DFT results

[DFT (r2SCAN)] tetragonal Sr2Pd4AgGe3 [#115]: unscreened plasma energy of the conduction electrons = 4.71 eV, smallest principal value of unscreened ħω_p = 3.57 eV, first (lowest) plasmon energy = 12.50 eV, Q_LSP (−ε′/ε″) at 633 nm = 0.82, fraction of incident sunlight absorbed by an opaque specimen = 36 %, luminous transmittance T_lum for a 10 nm thin film = 45 %
[DFT (r2SCAN)] trigonal NbW3Be8 [#156]: unscreened plasma energy of the conduction electrons = 3.53 eV, smallest principal value of unscreened ħω_p = 2.80 eV, first (lowest) plasmon energy = 7.88 eV, fraction of incident sunlight absorbed by an opaque specimen = 42 %, luminous transmittance T_lum for a 10 nm thin film = 18 %, hyperbolic bandwidth = 0.00 eV